Calculated properties

Calculations on Li<sub>3</sub>SrGaSe<sub>4</sub> (Pnma) with r2SCAN yield an atomic volume of 24.7 Å^3/atom.